KMgBi (#129) by r²SCAN's harmonic phonons -> band gap shift due to zero-point motion in a fixed cell, with phonons from r2SCAN -50 meV, phonon-induced bandgap shift ΔE<sub>g</sub> at T = 300 K (r2SCAN phonons, no thermal expansion) -110 meV